Simulation summary

Compound	Space group	System	Functional	Remark	Result
dissociation of gaseous CF2CFCF2 into C2F3 and CF2	-	parent molecule: pentafluoroallyl radical	PBE0-D3(BJ)//ωB97X-D3(BJ)	not checked against measurements	bond dissociation energy at 0 K 3.57 eV
Hf(NEt2)4 adsorbed on hydroxylated α-Al2O3(0001), with 15.3 bridging OH per nm²	-	associative (non-dissociative) adsorption at 0.73 nm⁻²	r2SCAN+rVV10	-	adsorbate charge state from Bader charge analysis (net charge, electron gain negative) 0.01 e; vacuum energy level shift on adsorption -0.14 eV
RhI2 adsorbed on Si-terminated MnP-type RhSi(011) (axes b < a < c)	-	-	r2SCAN+rVV10//rev-vdW-DF2	the same calculation in rev-vdW-DF2 missed its lab check	ΔEf (vs. Rh(s), HI(g), H2(g)) -3.25 eV
Si	-	Zn_Si defect, charge 0, spin 1, about C3v symmetry, nucleus: Si with 3 Si at 2.33 to 2.35 Å and 1 Zn at 2.45 Å, 2.45 Å from the atom with the most spin, mean of 3 alike	HSE	the ground state is unsure; sensitive to the k-mesh; the isotropic part lacks core polarization	²⁹Si A-tensor principal component of least magnitude -23.6 MHz; median-magnitude eigenvalue of A(²⁹Si) -24.5 MHz; ²⁹Si HF tensor principal value Aii (largest in magnitude) -70.9 MHz
CoCl2(10-14) carrying one additional CoCl2 formula unit	-	reaction Co* + CO(g) → Co(CO)* at the added Co atom (originally bonded to 4 Cl), surface unit cell of 1.49 nm²	HSE06-D3(BJ)//r2SCAN+rVV10	not checked against measurements	ΔE_uptake of the ligand -0.86 eV
Σ93 (825)[11-2] symmetric tilt grain boundary in fcc Al	-	-	RPBE	not checked against measurements	work of separation, W_sep 1.36 J/m^2
oxygen vacancy (V_O) close to the interface between amorphous HfO2 and amorphous In2O3	-	at a depth of 4.2 Å in amorphous In2O3 from interface 2, 4-fold coordinated by In	HSE	one site in one model; the defect moves or rebonds away from this site	total spin magnetization in charge state +2 0.00 μ_B; minimum In–In distance across the vacancy (q = +2) 3.30 Å
additional C atom in a-Ta36Si14N50	-	in one cell, at the most stable site, with nearby atoms Si 1.91, Ta 2.09, Ta 2.25, Ta 2.29, Ta 2.30 Å away, without zero-point energy	RPBE on rescaled r2SCAN geometries	not checked against measurements; the glass itself settled at a site, which makes this unsure; a learned potential made the glass	solution energy at the most stable site (per atom, from diamond) 0.12 eV
reaction Ru(cyclo[C(CH(CH3)2)CHCHC(CH2)CHCH])* → Ru* + cyclo[C(CH(CH3)2)CHCHC(CH2)CHCH]* on Ru(0001)	-	-	RPBE//rev-vdW-DF2	-	barrier height from the adsorbed reactant to the transition state 0.37 eV
Al(CH3)3Cl* → Al(CH3)2Cl* + CH3* on Al/Ir-terminated IrAl(110)	-	-	rev-vdW-DF2	this method missed its lab check	barrier height from the adsorbed reactant to the transition state 0.06 eV
wurtzite GaN with Sc on 25% of the cation sites	-	(0001) film at +1% biaxial strain, one quasi-random Ga36Sc12N48 cell, uniform polarization reversal through the layered hexagonal structure	GGA-PBEsol	the same calculation in r2SCAN+rVV10 missed its lab check; real films switch at far lower fields	forward-switching intrinsic Ec, from the steepest gradient of the energy–polarization path 24.9 MV/cm; backward-switching intrinsic Ec, from the steepest gradient of the energy–polarization path 25.1 MV/cm
adlayer of MoCp on Mo(111)	-	1.55 nm² surface supercell	rev-vdW-DF2	not checked against measurements	adsorbate formation energy averaged over the layer, 4.5 nm⁻², with chemical potentials set by Mo(s), CH4(g) and H2(g) 4.48 eV
perovskite-phase CaTiO3 with 1 gallium and 1 niobium co-substituted for titanium in every 8 formula units	-	lowest-energy configuration found, zero stress, space group P1, pseudocubic axes with a ≤ b ≤ c	DFT-LDA	the same calculation in PBEsol on the r2SCAN+rVV10 structure missed its lab check	electronic dielectric constant along a 5.89; high-frequency relative permittivity ε∞ in the b direction 5.93; ε∞ along c 5.89
gas-phase dissociation nPrOH → C2H5 + CH2OH	-	parent molecule: 1-propanol	ωB97M-V//ωB97X-D3(BJ)	not checked against measurements	bond dissociation energy at 0 K 3.61 eV
reaction AlH(acac)* → Al(acac)* + H* on Ni(111)	-	acac: acetylacetonate	optB88-vdW//rev-vdW-DF2	the same calculation in rev-vdW-DF2 missed its lab check	barrier height from the adsorbed reactant to the transition state 0.05 eV
dissociative attachment of a free electron to SiHClBrI (gas phase, products SiHClI⁻ and Br)	-	-	r2SCAN-D4//ωB97X-D3(BJ)	not checked against measurements	thermochemical threshold at 0 K 1.38 eV
amorphous SiO2 (OH/Si = 1/6, modeled as Si36O75H6)	-	reaction Si-O + HCl → Si-Cl + H-O of one molecule with one Si-O bond, a single typical 1.59 Å bond between the attacked Si (bound to 4 O) and the leaving O (bound to 2 Si, bond angle 172°)	r2SCAN on r2SCAN+rVV10 geometries	the same calculation in r2SCAN+rVV10 missed its lab check on reaction energies; the glass is a bond-switching model; the attacked bond doesn't fully break	net reaction energy E_rxn (reference: molecule in vacuum and empty glass matrix, negative values favorable) 1.38 eV
adsorbed Si atom on the Rh(100) surface	-	most favorable site, 1.7 Si atoms nm⁻²	rev-vdW-DF2	-	wavenumber ν̃ of the lowest of three localised silicon vibrations in a static lattice 275 1/cm; middle of the three vibrational frequencies of Si (host atoms fixed) 277 1/cm; highest of the three vibrational frequencies of Si (host atoms fixed) 281 1/cm
a-Al2O3/a-InGaZn4O7 stack	-	Al atom (bonded to 4 O at 1.74 to 1.96 Å; 1.7 Å from the defect's centre; 3.4 Å into the amorphous Al2O3 from the interface) at an O vacancy (charge 0; 5.1 Å into the amorphous Al2O3 from the interface) in a stack	r2SCAN ΔSCF on HSE06 geometries	atoms' shifts narrowly missed their lab check; one small model of the interface; the frozen core made Al's shifts 12% off in test molecules	Al 2p chemical shift from the average binding energy in the bulk-like region of the amorphous Al2O3 in the absence of the defect -1.05 eV
beta-Si3N4	-	Ag_i defect, spin-polarized, total moment 0 μB at charge state -1 and 1 μB at charge state -2	HISS	one charge is never the lowest (negative U); such values missed their lab check	vertical absorption energy for exciting an electron from the defect at charge -2 to the conduction band 2.15 eV; vertical photoluminescence energy for hole capture at charge -2 4.47 eV
hydroxylated m-HfO2(-111) (2.3 terminal OH and 2.3 μ-OH per nm²)	-	band of the Hf-Cl stretch of Cl bonded to Hf (mixed with the skeletal bend at Hf bonded to three Cl and three O; skeletal bend at Hf bonded to Cl and six O; one mode per cell) at the reacting site before the step O-H* + O-HfCl3* → (O)2HfCl2* + HCl (earlier: HfCl4 binds at O-H and loses Cl as HCl), 1.3 nm² supercell	r2SCAN+rVV10	such values missed their lab check in r2SCAN+rVV10; less sure, as it couples to atoms that were held	ω_harm 360 1/cm; harmonic wavenumber with deuterium substituted for hydrogen 358 1/cm
oxygen interstitial defect in amorphous In-Ga-Zn oxide of metal composition In:Ga:Zn = 2:1:3	-	at a site where it rests at charge 0 as a peroxide ion, with O bonded to In at 2.16 Å, In at 2.25 Å, In at 2.29 Å, and O bonded to Zn at 2.07 Å, Zn at 2.10 Å	r²SCAN	a learned potential made the glass; not checked against measurements, and a related check on crystals missed; one site in one model; includes a lasting rearrangement of the glass	(2-/0) CTL above the VBM 0.49 eV
monoclinic ZrO2	P2_1/c	(C_O + Mg_Zr) complex, charge +2, at a 3-fold site of O, C1 symmetry, local vibrational mode: the 3rd highest of 3	r²SCAN	its lab check passed, but had no case like this; may lie within the host's longitudinal optical band	harmonic vibrational wavenumber 827 1/cm; harmonic LVM frequency (defect carbon as ¹³C instead of ¹²C) 820 1/cm
clean C54-TiSi2(001)	-	H2O adsorbed on a full inhibitor layer of (dimethylamino)trimethylsilane (bound by SiMe3(NMe2) → SiC3H9* + C2H6N*; 1.3 per nm²), 1.57 nm² surface unit cell	rev-vdW-DF2//r2SCAN+rVV10	r2SCAN+rVV10 missed its lab check on layers' densities and losses; the slab has a lower form	molecular adsorption energy (negative if bound) -0.65 eV